- amorphous InGaZnO4 cooled from the melt at 270 K/ps, Zn atom (bonded to 6 O; 3.65 Å from the defect) at interstitial H (charge -1; as H on metal; nearest metals Zn at 1.7 Å, In at 1.9 Å, Zn at 2.6 Å, Ga at 2.8 Å and Ga at 3.0 Å): DFT (r2SCAN) (remark: not checked against measurements; a learned potential made the glass; usually not the lowest form at this charge; without the cell's charged background, about 0.2 eV higher per unit of positive charge; with the core hole its sign may differ) initial-state contribution to the Zn 1s binding energy shift from the average over Zn atoms in the defect-free film -0.25 eV, initial-state ΔBE(Zn 1s) vs. the same atom without the defect -0.07 eV
- a-In–Ga–Zn–O with cation ratio In:Ga:Zn = 5:1:6, Zn atom (bonded to 4 O; 3.26 Å from the defect) at an O vacancy (charge +2; the missing O was bonded to 2 In and 1 Ga; nearest metals In at 2.2 Å, Ga at 2.5 Å, Zn at 3.2 Å, Zn at 3.3 Å and In at 3.3 Å): DFT (r2SCAN) (remark: not checked against measurements; a learned potential made the glass; includes a lasting rearrangement of the glass; without the cell's charged background, about 0.2 eV higher per unit of positive charge; with the core hole its sign may differ) initial-state contribution to the Zn 1s binding energy shift from the average over Zn atoms in the defect-free film -0.03 eV, initial-state ΔBE(Zn 1s) vs. the same atom without the defect -0.02 eV
- amorphous gallium-zinc oxide (2:1 Ga:Zn), Zn atom (bonded to 4 O; 3.98 Å from the defect) at an O vacancy holding one H (charge -1; as H on metal; the missing O was bonded to 2 Ga and 1 Zn; nearest metals Ga at 1.4 Å, Zn at 1.5 Å, Ga at 2.1 Å, Zn at 3.1 Å and Ga at 3.3 Å): DFT (r2SCAN) (remark: not checked against measurements; a learned potential made the glass; metals trap two of the electrons, and in HSE06 such forms are almost never as stable as charge +1; without the cell's charged background, about 0.2 eV higher per unit of positive charge; with the core hole its sign may differ) initial-state contribution to the Zn 1s binding energy shift from the average over Zn atoms in the defect-free film -0.23 eV, initial-state ΔBE(Zn 1s) vs. the same atom without the defect 0.06 eV
- a-In–Ga–Zn–O with cation ratio In:Ga:Zn = 4:2:3, Zn atom (bonded to 4 O; 2.54 Å from the defect) at interstitial H (charge -1; as a hydroxyl; nearest metals Zn at 2.3 Å, Zn at 2.3 Å, Zn at 2.5 Å, In at 2.7 Å and In at 3.1 Å): DFT (r2SCAN) (remark: not checked against measurements; a learned potential made the glass; it may ionize in a larger cell; metals trap two of the electrons, and in HSE06 such forms are almost never as stable as charge +1; without the cell's charged background, about 0.2 eV higher per unit of positive charge; with the core hole its sign may differ) initial-state contribution to the Zn 1s binding energy shift from the average over Zn atoms in the defect-free film 0.01 eV, initial-state ΔBE(Zn 1s) vs. the same atom without the defect -0.27 eV
- amorphous gallium-zinc oxide (1:5 Ga:Zn), Zn atom (bonded to 5 O; to 4 O without the defect; 3.55 Å from the defect) at an O vacancy (charge +2; the missing O was bonded to 1 Ga and 3 Zn; nearest metals Zn at 2.3 Å, Zn at 2.4 Å, Ga at 2.7 Å, Zn at 2.7 Å and Zn at 3.2 Å): DFT (r2SCAN) (remark: not checked against measurements; a learned potential made the glass; without the cell's charged background, about 0.2 eV higher per unit of positive charge; with the core hole its sign may differ) initial-state contribution to the Zn 1s binding energy shift from the average over Zn atoms in the defect-free film -0.09 eV, initial-state ΔBE(Zn 1s) vs. the same atom without the defect 0.30 eV
- a-In–Ga–Zn–O with cation ratio In:Ga:Zn = 1:1:4, Zn atom (bonded to 4 O; 3.16 Å from the defect) at interstitial H (charge +1; as a hydroxyl; nearest metals Zn at 2.3 Å, Ga at 2.4 Å, Ga at 2.7 Å, Zn at 2.8 Å and Zn at 3.2 Å): DFT (r2SCAN) (remark: not checked against measurements; a learned potential made the glass; includes a lasting rearrangement of the glass; without the cell's charged background, about 0.2 eV higher per unit of positive charge; with the core hole its sign may differ) initial-state contribution to the Zn 1s binding energy shift from the average over Zn atoms in the defect-free film -0.10 eV, initial-state ΔBE(Zn 1s) vs. the same atom without the defect -0.03 eV
- amorphous indium-zinc oxide (1:1 In:Zn), Zn atom (bonded to 5 O; 2.58 Å from the defect) at an O vacancy holding two H (charge 0; as two H on metals; the missing O was bonded to 4 In; nearest metals In at 2.1 Å, In at 2.2 Å, In at 2.2 Å, In at 2.3 Å and Zn at 3.5 Å): DFT (r2SCAN) (remark: not checked against measurements; a learned potential made the glass; with the core hole its sign may differ) initial-state contribution to the Zn 1s binding energy shift from the average over Zn atoms in the defect-free film -0.25 eV, initial-state ΔBE(Zn 1s) vs. the same atom without the defect -0.01 eV
- a-In–Ga–Zn–O with cation ratio In:Ga:Zn = 1:3:6, Zn atom (bonded to 3 O and 1 H; to 4 O without the defect; 1.84 Å from the defect) at an O vacancy holding two H (charge 0; as two H on metals; the missing O was bonded to 1 Ga and 3 Zn; nearest metals Ga at 1.9 Å, Zn at 2.0 Å, Zn at 2.0 Å, Zn at 2.3 Å and Ga at 3.4 Å): DFT (r2SCAN) (remark: not checked against measurements; a learned potential made the glass; with the core hole its sign may differ) initial-state contribution to the Zn 1s binding energy shift from the average over Zn atoms in the defect-free film 0.74 eV, initial-state ΔBE(Zn 1s) vs. the same atom without the defect 0.73 eV
- amorphous In-Ga-Zn oxide (In:Ga:Zn = 1:2:1), Zn atom (bonded to 4 O; 3.61 Å from the defect) at interstitial H (charge -1; as H on metal; nearest metals Ga at 1.6 Å, Zn at 2.1 Å, Ga at 2.7 Å, Ga at 3.1 Å and Ga at 3.2 Å): DFT (r2SCAN) (remark: not checked against measurements; a learned potential made the glass; usually not the lowest form at this charge; includes a lasting rearrangement of the glass; without the cell's charged background, about 0.2 eV higher per unit of positive charge; with the core hole its sign may differ) initial-state contribution to the Zn 1s binding energy shift from the average over Zn atoms in the defect-free film 0.43 eV, initial-state ΔBE(Zn 1s) vs. the same atom without the defect -0.11 eV
- a-In–Ga–Zn–O with cation ratio In:Ga:Zn = 2:1:3, Zn atom (bonded to 4 O; 3.83 Å from the defect) at interstitial H (charge -1; as H on metal; nearest metals Ga at 1.7 Å, Zn at 2.0 Å, Zn at 2.4 Å, Zn at 2.8 Å and Zn at 3.2 Å): DFT (r2SCAN) (remark: not checked against measurements; a learned potential made the glass; usually not the lowest form at this charge; without the cell's charged background, about 0.2 eV higher per unit of positive charge; with the core hole its sign may differ) initial-state contribution to the Zn 1s binding energy shift from the average over Zn atoms in the defect-free film -0.22 eV, initial-state ΔBE(Zn 1s) vs. the same atom without the defect -0.21 eV
- a-In–Ga–Zn–O with cation ratio In:Ga:Zn = 3:1:2, Zn atom (bonded to 4 O; to 5 O without the defect; 2.69 Å from the defect) at interstitial H (charge -1; as a hydroxyl; nearest metals Zn at 2.3 Å, Ga at 2.4 Å, Zn at 2.7 Å, In at 2.8 Å and Ga at 2.8 Å): DFT (r2SCAN) (remark: not checked against measurements; a learned potential made the glass; it may ionize in a larger cell; metals trap two of the electrons, and in HSE06 such forms are almost never as stable as charge +1; includes a lasting rearrangement of the glass; without the cell's charged background, about 0.2 eV higher per unit of positive charge; with the core hole its sign may differ) initial-state contribution to the Zn 1s binding energy shift from the average over Zn atoms in the defect-free film -0.14 eV, initial-state ΔBE(Zn 1s) vs. the same atom without the defect 0.11 eV
- amorphous In-Zn oxide (In:Zn = 1:3), Zn atom (neighbours O at 1.94, 1.98 and 2.04 Å; H at 1.72 Å; nearest metal Zn at 2.60 Å; 1.72 Å from the defect) at interstitial H (charge -1; as H on metal; nearest metals Zn at 1.7 Å, Zn at 1.8 Å, Zn at 2.5 Å, Zn at 2.6 Å and Zn at 3.0 Å): DFT (r2SCAN) (remark: not checked against measurements; a learned potential made the glass; usually not the lowest form at this charge; includes a lasting rearrangement of the glass; without the cell's charged background, about 0.2 eV higher per unit of positive charge; with the core hole its sign may differ) initial-state contribution to the Zn 1s binding energy shift from the average over Zn atoms in the defect-free film 0.80 eV, initial-state ΔBE(Zn 1s) vs. the same atom without the defect -0.40 eV
- a-In–Ga–Zn–O with cation ratio In:Ga:Zn = 2:1:1, Zn atom (neighbours O at 1.89, 1.94 and 1.98 Å; H at 1.67 Å; nearest metal Zn at 2.99 Å; 1.67 Å from the defect) at an O vacancy holding one H (charge -1; as H on metal; the missing O was bonded to 3 In and 1 Zn; nearest metals Zn at 1.8 Å, In at 2.2 Å, In at 2.7 Å, In at 2.8 Å and In at 3.4 Å): DFT (r2SCAN) (remark: not checked against measurements; a learned potential made the glass; it may ionize in a larger cell; metals trap two of the electrons, and in HSE06 such forms are almost never as stable as charge +1; without the cell's charged background, about 0.2 eV higher per unit of positive charge; with the core hole its sign may differ) initial-state contribution to the Zn 1s binding energy shift from the average over Zn atoms in the defect-free film 0.80 eV, initial-state ΔBE(Zn 1s) vs. the same atom without the defect 1.00 eV
- a-In–Ga–Zn–O with cation ratio In:Ga:Zn = 5:1:3, Zn atom (bonded to 4 O; 2.89 Å from the defect) at interstitial H (charge -1; as a hydroxyl; nearest metals Zn at 2.4 Å, In at 2.6 Å, Zn at 2.6 Å, In at 2.7 Å and Zn at 2.9 Å): DFT (r2SCAN) (remark: not checked against measurements; a learned potential made the glass; it may ionize in a larger cell; metals trap two of the electrons, and in HSE06 such forms are almost never as stable as charge +1; includes a lasting rearrangement of the glass; without the cell's charged background, about 0.2 eV higher per unit of positive charge; with the core hole its sign may differ) initial-state contribution to the Zn 1s binding energy shift from the average over Zn atoms in the defect-free film -0.03 eV, initial-state ΔBE(Zn 1s) vs. the same atom without the defect 0.11 eV
- amorphous gallium-zinc oxide (1:2 Ga:Zn), Zn atom (bonded to 4 O; 3.20 Å from the defect) at an O vacancy holding one H (charge +1; as H on metal; the missing O was bonded to 4 Zn; nearest metals Zn at 1.8 Å, Zn at 2.0 Å, Zn at 2.5 Å, Zn at 3.0 Å and Ga at 3.0 Å): DFT (r2SCAN) (remark: not checked against measurements; a learned potential made the glass; without the cell's charged background, about 0.2 eV higher per unit of positive charge; with the core hole its sign may differ) initial-state contribution to the Zn 1s binding energy shift from the average over Zn atoms in the defect-free film 0.40 eV, initial-state ΔBE(Zn 1s) vs. the same atom without the defect -0.03 eV
- amorphous indium-zinc oxide (1:2 In:Zn), Zn atom (bonded to 4 O; 3.45 Å from the defect) at an O vacancy holding two H (charge +2; as one H on metal and a hydroxyl; the missing O was bonded to 2 In and 2 Zn; nearest metals Zn at 1.9 Å, In at 2.0 Å, In at 2.3 Å, Zn at 3.0 Å and Zn at 3.5 Å): DFT (r2SCAN) (remark: not checked against measurements; a learned potential made the glass; without the cell's charged background, about 0.2 eV higher per unit of positive charge; with the core hole its sign may differ) initial-state contribution to the Zn 1s binding energy shift from the average over Zn atoms in the defect-free film 0.26 eV, initial-state ΔBE(Zn 1s) vs. the same atom without the defect 0.52 eV
- amorphous indium-zinc oxide (1:5 In:Zn), Zn atom (bonded to 3 O; to 4 O without the defect; 2.80 Å from the defect) at an O vacancy holding one H (charge +1; as H on metal; the missing O was bonded to 4 Zn; nearest metals Zn at 1.9 Å, Zn at 2.0 Å, Zn at 2.0 Å, Zn at 2.8 Å and Zn at 3.1 Å): DFT (r2SCAN) (remark: not checked against measurements; a learned potential made the glass; without the cell's charged background, about 0.2 eV higher per unit of positive charge; with the core hole its sign may differ) initial-state contribution to the Zn 1s binding energy shift from the average over Zn atoms in the defect-free film 0.77 eV, initial-state ΔBE(Zn 1s) vs. the same atom without the defect 0.63 eV
- amorphous gallium-zinc oxide (1:1 Ga:Zn), Zn atom (bonded to 4 O; 3.75 Å from the defect) at an O vacancy holding one H (charge +1; as H on metal; the missing O was bonded to 2 Ga and 2 Zn; nearest metals Ga at 1.8 Å, Zn at 2.0 Å, Ga at 2.5 Å, Zn at 2.7 Å and Zn at 2.9 Å): DFT (r2SCAN) (remark: not checked against measurements; a learned potential made the glass; without the cell's charged background, about 0.2 eV higher per unit of positive charge; with the core hole its sign may differ) initial-state contribution to the Zn 1s binding energy shift from the average over Zn atoms in the defect-free film -0.25 eV, initial-state ΔBE(Zn 1s) vs. the same atom without the defect 0.08 eV
- a-In–Ga–Zn–O with cation ratio In:Ga:Zn = 3:1:1, Zn atom (neighbours O at 1.90, 1.91, 1.98 and 2.11 Å; nearest metal In at 3.06 Å; 2.87 Å from the defect) at interstitial H (charge +1; as a hydroxyl; nearest metals In at 2.6 Å, In at 2.7 Å, Zn at 2.9 Å, In at 2.9 Å and In at 3.1 Å): DFT (r2SCAN) (remark: not checked against measurements; a learned potential made the glass; without the cell's charged background, about 0.2 eV higher per unit of positive charge; with the core hole its sign may differ) initial-state contribution to the Zn 1s binding energy shift from the average over Zn atoms in the defect-free film 0.30 eV, initial-state ΔBE(Zn 1s) vs. the same atom without the defect 0.42 eV
- a-In–Ga–Zn–O with cation ratio In:Ga:Zn = 1:1:2, Zn atom (neighbours O at 1.91, 1.95, 2.00 and 2.05 Å; nearest metal Zn at 3.00 Å), defect-free quenched configuration #5: DFT (r2SCAN) (remark: not checked against measurements; a learned potential made the glass) initial-state contribution to the Zn 1s binding energy shift from the average over Zn atoms in the defect-free film -0.16 eV
- amorphous In-Ga-Zn oxide (In:Ga:Zn = 2:1:2), Zn atom (bonded to 5 O; 2.46 Å from the defect) at interstitial H (charge +1; as a hydroxyl; nearest metals Ga at 2.3 Å, Zn at 2.5 Å, In at 2.5 Å, Ga at 2.6 Å and Zn at 2.9 Å): DFT (r2SCAN) (remark: not checked against measurements; a learned potential made the glass; without the cell's charged background, about 0.2 eV higher per unit of positive charge; with the core hole its sign may differ) initial-state contribution to the Zn 1s binding energy shift from the average over Zn atoms in the defect-free film 0.08 eV, initial-state ΔBE(Zn 1s) vs. the same atom without the defect 0.20 eV